At the HISS level, N_O in argutite (GeO2) (M_tot = 0 μ_B at q = +5, M_tot = 1 μ_B at q = +4, metastable state at q = +5) (remark: it has rearranged away from the named sites; the same atoms are lower as another defect; an unsure charge correction; such values missed their lab check) shows an emission width at 0 K (electron capture at charge +5) of 0.69 eV. According to DD-r²SCAN, O_N in h-BN (total magnetic moment 0 μB for q = +1 and 1 μB for q = 0) (remark: such values missed their lab check) has an emission width at 0 K (hole capture at charge 0) of 0.80 eV. At the DD-r²SCAN level, the (Au_Si + Bi_Si) complex in Si-I (M_tot = 3 μ_B at q = +1, M_tot = 2 μ_B at q = 0, metastable state at q = 0) (remark: the spin is unsure; such values missed their lab check) shows an emission width at 0 K (electron capture at charge +1) of 0.08 eV and an emission width at 0 K (hole capture at charge 0) of 0.08 eV. According to DD-r²SCAN, N_i in zinc-blende GaAs (F-43m, cubic) (M_tot = 0 μ_B at q = +1, M_tot = 1 μ_B at q = 0, metastable state at q = +1) (remark: one charge would lose its carrier to a band; such values missed their lab check) has an emission width at 0 K (electron capture at charge +1) of 0.11 eV.